Compound; Symmetry; Theory; ΔE_f [eV/atom]
monoclinic Ge₅Te₃; #12; r2SCAN+rVV10; -0.01